{"compound": "monovacancy in HfO2 (CN = 4 site, Δμ(O) = −2 eV)", "method": "VASP (PBEsol, Makov-Payne)", "remark": "Fermi level 2 eV below the conduction edge", "formation energy (E_form) [eV]": 3.55}